compound, space group, system, measured, theory, conduction band minimum below the vacuum level [eV]
ZrCaGeO5(100) surface, "P-1, triclinic", "GeO termination above O, from the bulk band edges", -, HSE06, 4.1
FeInB2O6(01-12) surface, "R-3, rhombohedral", "a half layer of B2O2 termination above 2 O, from the bulk band edges", -, r2SCAN+U, 5.3
MoScCa2O6(001) surface, "P2_1/c, monoclinic", "2 O termination above ScMo, from the bulk band edges", -, HSE06, 3.4
Sr2CrNbO6, Fm-3m, "(110) surface, ending in half a plane of O over Sr2CrNbO2, from the bulk band edges", -, HSE06, 3.3
MnCuSbO6(100) surface, "P4_2nm, tetragonal", "3 O termination above CuMnSb, pattern: 2 of 2 that end so, from the bulk band edges", -, r2SCAN+U, 7.3
SiO2, Cc, "(110) surface, ending in O over SiO, from the bulk band edges", SiO2 (amorphous): electron affinity = 0.9 eV (298 K), HSE06, 3.3
Pb2O3(100) surface, "P2_1/c, monoclinic", "Pb termination above O and O, from the bulk band edges", -, HSE06, 4.0
NbLi7O6(11-26) surface, "R3, rhombohedral", "2 O termination above Li4NbO, from the bulk band edges", -, HSE06, 0.7
NiSi64(111) surface, "P-43m, cubic", "16 Si termination above 16 Si, 16 Si, 16 Si and Ni, from the bulk band edges", -, r²SCAN, 4.7
CoCu2Sr2O2S2(103) surface, "I4/mmm, tetragonal", "a half layer of OS2 termination above Cu, from the bulk band edges", -, HSE06, 2.3
AgZn2GaO4, I-42m, "(101) surface, ending in half a plane of Ag over O, from the bulk band edges", -, r²SCAN, 5.3
SrPdTeO6, P312, "(11-22) surface, ending in O over 2 O, from the bulk band edges", -, r²SCAN, 4.8
RuAl2, Fddd, "(001) surface, ending in RuAl2 over RuAl2, from the bulk band edges", -, HSE06, 3.5
InAgSeS(110) surface, "I2_12_12_1, orthorhombic", "S termination above AgIn, from the bulk band edges", -, r2SCAN+rVV10, 5.2
IrNbS4(001) surface, "Pmn2_1, orthorhombic", "2 S termination above 2 S and Nb2Ir2, from the bulk band edges", -, r2SCAN+rVV10, 5.5
Ga2Zn3CdAg2S8(010) surface, "P1, triclinic", "CdZnS2 termination above GaS, from the bulk band edges", -, r²SCAN, 4.2
In2Cu2SeS3(20-1) surface, "C2, monoclinic", "Cu termination above Se, from the bulk band edges", -, HSE06, 4.6
CdAg2SiSe3S(001) surface, "Cm, monoclinic", "a half layer of Ag termination above Se, from the bulk band edges", -, r2SCAN+rVV10, 4.3
SnBa3P3(010) surface, "P2_1/c, monoclinic", "Ba termination above P, from the bulk band edges", -, r2SCAN+rVV10, 1.6
wurtzite-stannite Cu2CdGeS4, Pmn21, "(010) surface, ending in 2 S over 2 Cu, from the bulk band edges", -, r²SCAN, 4.4
stannite InZn2CuS4(001) surface, -, "a half layer of Zn termination above 2 S, from the bulk band edges", -, r²SCAN, 3.8
Ba4P2O, I4/mmm, "(101) surface, ending in Ba over P, from the bulk band edges", -, r2SCAN+rVV10, 1.3
tetragonal NbLaO4(001) surface, -, "2 O termination above LaNb, from the bulk band edges", -, HSE06, 2.3
InCa3N3(010) surface, "Cmcm, orthorhombic", "Ca termination above Ca2N3, from the bulk band edges", -, HSE06, 2.7